GGA-PBEsol predicts that ordered Ba0.5Sr0.5TiO3 [Amm2] has an a of 7.838 Å, a unit-cell edge length b of 5.579 Å, a lattice parameter c of 5.592 Å, a calculated density of 5.660 g cm⁻³ and a ⟨d_NN⟩ of 2.062 Å.
HSE predicts that Sc4HfGeSi2O14 [Cm] has a calculated minimum direct band gap of 6.403 eV.
GGA-PBEsol gives BaAl2ZrO6 [R32] a formation enthalpy of -3.0 eV atom⁻¹.
GGA-PBE predicts that Ni2AlO4 [Fd-3m] has an average volume per atom of 10 Å3/atom.
MACE-MPA-0 (machine-learned potential) predicts that WN [P63mc] has a relative energy E_rel vs. the NiAs-type polymorph of 56.16 meV atom⁻¹.
GGA-PBE gives ordered InSb0.6As0.4 [I-4m2] (biaxially strained by -1.5% in the (001) plane) an average in-plane normal stress (+ tensile, − compressive) of -0.928 GPa.
GGA-PBE gives PbSi [F-43m] (remark: doubtful) a density of states N(E) averaged over approximately E_F ± 0.2 eV of 0.117 states/eV per atom.
GGA-PBE gives Ba2Hf2O5S [I4/mmm] an average volume per atom of 16 Å3/atom.
r2SCAN+D3(BJ)-ATM gives ordered W0.5Mo0.5S2 [P-6m2] a min. optical phonon freq. at Γ (imag. as negative) of 26.46 1/cm, a mean high-frequency relative permittivity of 11.10 and a long-wavelength refractive index n_∞ averaged over polarisation directions of 3.332.
PBE0@PBE predicts that cubic SrHfO3 [Pm-3m] (under 6 GPa pressure) has a calculated band-gap energy of 6.3 eV. Measurements on SrHfO3 (cubic perovskite, Pm-3m) at ambient pressure find a band gap of 6.1 eV.
GGA-PBEsol gives ordered W0.5Mo0.5O3 [P21] (biaxially strained by -2% in the (001) plane) a longest O–neighbour distance in the first coordination sphere of 2.115 Å and an out-of-plane strain normal to (001) of 3.067 %.
GGA-PBEsol predicts that In2GaTe2Se [Immm] (under uniaxial strain of +3% in the [010] direction) has a density of states N(E) averaged over approximately E_F ± 0.2 eV of 0.349 states/eV per atom, an energy relative to the unstrained structure of 4.986 meV atom⁻¹ and a longitudinal stress in uniaxial tension (+) or compression (−) of 1.891 GPa.
PET-OMat-S (machine-learned potential) gives NbAl5 [R-3c] a K_0 of 105 GPa.
GGA-PBEsol predicts that Ti2S3O [Amm2] (under uniaxial strain of +1.6% in the [010] direction) has a Fermi-level density of states of 0.076 states/eV per atom, an energy relative to the unstrained structure of 2.397 meV atom⁻¹ and a longitudinal stress in uniaxial tension (+) or compression (−) of 3.104 GPa.
r²SCAN gives Ta2NbCo9 [P-3m1] (under uniaxial strain of -1.5% in the [11-20] direction) a density of states N(E) averaged over approximately E_F ± 0.4 eV of 0.831 states/eV per atom, an energy relative to the unstrained structure of 3.533 meV atom⁻¹ and a longitudinal stress in uniaxial tension (+) or compression (−) of -6.350 GPa.
rev-vdW-DF2 predicts that TaWO4 [P-6m2] has a calculated density of 9.881 g cm⁻³, a ⟨d_NN⟩ of 2.066 Å, an a of 2.901 Å, a lattice parameter c of 9.887 Å and an average distance from the O site to its 3 nearest neighbors of 2.066 Å.